We ran MACE-MPA-0 (machine-learned potential) on TaWC (C2/m) (-1.2% biaxial strain in the (001) plane) and found that its cell volume per atom is 13 Å^3/atom.
When MnFeCo (I4mm) (+1% uniaxial strain along [100]) is calculated with PBEsol, the density ρ is 8.480 g/cm3, the mean nearest-neighbour distance is 2.418 Å, the shortest Co–neighbor distance in the first coordination shell is 2.410 Å, the distance from Co to its farthest first-shell neighbor is 2.434 Å and the average transverse strain is -0.391 %.
We ran rev-vdW-DF2 on Ni$_{2}$OSCl$_{2}$ (Pmm2) and found that its magnetization M is 0.1 μ_B/atom.
When Zr$_{3}$Ta$_{2}$Si$_{3}$ (P6$_{3}$/mcm) is calculated with r2SCAN, the DOS within ~0.4 eV of E$_{F}$ is 0.500 states/eV per atom.
We ran PET-OMat-S (machine-learned potential) on Au5Sb (R32) and found that its modulus of rigidity (Hill average) is 17.36 GPa, its modulus of elasticity (Hill average) is 49.59 GPa, its elastic modulus C$_{11}$ is 132.0 GPa, its elastic modulus C$_{12}$ is 99.51 GPa, its elastic modulus C$_{13}$ is 109.3 GPa and its elastic modulus C$_{33}$ is 141.1 GPa.
We ran PBE on BaFe$_{2}$PSb (I4mm) and found that its cell volume per atom is 21 Å^3/atom.
When CsF (F-43m) is calculated with PET-OMat-S+D3(BJ) (machine-learned potential), the modulus of rigidity (Hill average) is 2.02 GPa, the modulus of elasticity (Hill average) is 5.82 GPa, the energy difference ΔE vs. the rock salt (B1) structure is 80.77 meV atom⁻¹, the VRH Poisson's ratio is 0.439, the polycrystalline longitudinal elastic wave velocity v$_{l}$ is 2.298 km/s and the polycrystalline transverse sound velocity is 0.757 km/s. When CsF (NaCl structure, Fm-3m) is measured, the shear modulus is 9.61 GPa (polycrystal, 298 K, Voigt-Reuss-Hill average of single-crystal constants, from single-crystal elastic constants), the Young's modulus is 25.41 GPa (polycrystal, 298 K, Voigt-Reuss-Hill average of single-crystal constants, from single-crystal elastic constants) and the Poisson's ratio is 0.323 (polycrystal, 298 K, Voigt-Reuss-Hill average of single-crystal constants, from single-crystal elastic constants).
When LuYAl2O6 (#155) is calculated with MACE-MPA-0 (machine-learned potential), the lowest zone-center optical phonon frequency (negative if imaginary) is -48.26 1/cm.
We ran PBE0 on diamond cubic Si and found that its calculated band gap is 2.0 eV. When it is measured, the band gap is 1.12 eV (adamantine, 300 K).
When NbW$_{3}$O$_{8}$ (Cmmm) (+3% uniaxial strain along [001]) is calculated with vdW-DF-cx (remark: doubtful: the cells may differ in a second way, such as a distortion that only some of them made, so their differences needn't come from the stated change), the DOS within ~0.4 eV of E$_{F}$ is 0.397 states/eV per atom.
When WMoN$_{2}$ (P-3m1) (+3% biaxial strain in the (0001) plane) is calculated with PBE, the calculated band gap is 0.0 eV.
When Mg$_{3}$CdZn$_{2}$O$_{6}$ (Cm) (+2.4% biaxial strain in the (001) plane) is calculated with HSE06@PBE, the calculated minimum vertical band gap is 3.156 eV.